Relaxed structures from a DFT study of BBr2 adsorbed on W(110)

They can include metastable forms and reference structures, such as a clean host or a free molecule. Learned potentials proposed many of the starting structures, and made any amorphous part.

A slab (BBr2W64), relaxed in rev-vdW-DF2 with the first 32 atoms held:
67
Lattice="10.9878 0 0 -3.6626 10.3594 0 0 0 22.5" pbc="T T F"
W 0 0 6
W 2.747 0 6
W 5.494 0 6
W 8.241 0 6
W -0.916 2.59 6
W 1.831 2.59 6
W 4.578 2.59 6
W 7.325 2.59 6
W -1.831 5.18 6
W 0.916 5.18 6
W 3.663 5.18 6
W 6.41 5.18 6
W -2.747 7.769 6
W 0 7.769 6
W 2.747 7.769 6
W 5.494 7.769 6
W 0.916 1.295 8.243
W 3.663 1.295 8.243
W 6.41 1.295 8.243
W 9.156 1.295 8.243
W 0 3.885 8.243
W 2.747 3.885 8.243
W 5.494 3.885 8.243
W 8.241 3.885 8.243
W -0.916 6.475 8.243
W 1.831 6.475 8.243
W 4.578 6.475 8.243
W 7.325 6.475 8.243
W -1.831 9.064 8.243
W 0.916 9.064 8.243
W 3.663 9.064 8.243
W 6.41 9.064 8.243
W 5.493 0.001 10.487
W 8.238 0.005 10.489
W -0.918 2.592 10.492
W 1.821 2.562 10.452
W 4.57 2.59 10.495
W 7.314 2.596 10.495
W -1.831 5.181 10.484
W 0.922 5.172 10.496
W 3.66 5.185 10.502
W 6.404 5.179 10.498
W -2.74 7.768 10.487
W 0.009 7.762 10.492
W 2.759 7.767 10.492
W 5.5 7.778 10.476
W -0.913 10.352 10.486
W 7.32 10.352 10.493
W 0.924 1.298 12.64
W -0.918 6.47 12.65
W 7.357 6.487 12.633
W 6.416 9.069 12.644
W 3.667 1.28 12.662
W 6.41 1.308 12.66
W 9.158 1.298 12.664
W 2.715 3.82 12.662
W -0.018 3.881 12.651
W 5.533 3.868 12.716
W 8.245 3.89 12.658
W 1.826 6.508 12.726
W 4.579 6.513 12.689
W -1.822 9.069 12.657
W 0.919 9.078 12.65
W 3.671 9.083 12.651
B 3.126 5.299 14.23
Br 5.105 5.293 15.079
Br 1.828 6.292 15.498
